Calculations on Cr2GaN (space group P63/mmc, no. 194) with DFT (PBEsol) yield a volume per atom of 10.9 Å³/atom.

Calculations on Gd2Mn2C3 (space group C2/m, no. 12) with r2SCAN meta-GGA (remark: the magnetic order is undecided) yield a maximum local magnetic moment of 6.97 Bohr magnetons, a saturation magnetic polarisation J_s of 0.00 T, a magnitude of the spin polarisation of the Fermi-level density of states of 0.0 % and an E(lowest non-FM order) − E(FM) of -54 meV per magnetic atom.

Calculations on Mg(HSO4)2 (magnesium bisulfate) (space group P21/c, no. 14) with HSE06+D3 yield an E_f of -1.63 eV per atom.

With r2SCAN meta-GGA, we obtain for BaPtH6 (space group R-3m) a Bader charge on H of -0.30 e.

With r2SCAN meta-GGA, we obtain for SrRu2Ge2 (space group I4/mmm) a shear modulus G of 58 GPa and an elastic modulus (E) of 140 GPa.

With r²SCAN+U, we obtain for Li11Mn2Rh7O20 (space group P-1, no. 2) an E_f of -1.69 eV per atom.

With r2SCAN meta-GGA, we obtain for KLi3Br4 (space group Pmn21, no. 31) a volume per atom of 29.4 Å³/atom.

With r2SCAN meta-GGA, we obtain for Sr2Ir2CuSi3 (space group Amm2, no. 38) an E_f of -0.72 eV per atom.

With r2SCAN meta-GGA, we obtain for MnFeBeB (space group Pmn21) a volume per atom of 8.8 Å³/atom.

Calculations on MgAuF7 (space group Imma, no. 74) with HSE06 hybrid DFT yield a theoretical smallest direct gap of 3.62 eV.

Calculations on Ti4Si2O11 (space group P-1, no. 2) with r2SCAN meta-GGA yield a maximum local magnetic moment of 0.62 Bohr magnetons, a saturation magnetic polarisation J_s of 0.13 T, a magnitude of the spin polarisation of the Fermi-level density of states of 83 % and an E(lowest non-FM order) − E(FM) of 31 meV per magnetic atom.

Calculations on Tb2CuGe4O12 (space group P-1, no. 2) with r2SCAN meta-GGA yield a D_calc of 5.68 g/cm³ and an energy above the lowest-energy combination of other phases of 21 meV per atom.